1. K2LiAlH6 in Fm-3m: PBEsol static dielectric constant ε0 8.9